{"compound": "amorphous HfO₂ with 6.7 OH per 100 Å² of surface", "system": "reaction acetone → acetone* (bound by its C and its O), 1.19 nm² cell", "method": "r2SCAN+rVV10", "remark": "not checked against measurements; one patch of a glass that a learned potential made", "reaction energy (from the separated reactants to the adsorbed products) [eV]": -0.65}
{"compound": "SiOCH, modeled as methylated amorphous SiO₂ with 2.8 Si-CH₃ and 1.4 OH per nm²", "system": "reaction O-H* + Si(NCO)4 → O-Si(NCO)3* + HNCO, 1.45 nm² cell", "method": "optB88-vdW//r2SCAN+rVV10", "remark": "not checked against measurements; one patch of a glass that a learned potential made; the slab may have a lower form", "reaction energy (from the separated reactants to the adsorbed products) [eV]": -1.41, "reaction energy (from the separated reactants to the separated products) [eV]": -0.85, "reaction energy (from the separated reactants to the separated products, with the surface annealed) [eV]": -0.98, "desorption energy of the gaseous product [eV]": 0.56}
{"compound": "clean TiN(100)", "system": "reaction RuO4 → RuO4* (between the inhibitors) at a full inhibitor layer of 1-hexyne (bound by BuCCH → C6H9* + ½ H2; 5.6 per nm²), 1.78 nm² cell", "method": "rev-vdW-DF2//r2SCAN+rVV10", "remark": "not checked against measurements; other bonds change too; the inhibitors move aside, over an unknown barrier", "reaction energy (from the separated reactants to the adsorbed products) [eV]": -4.67}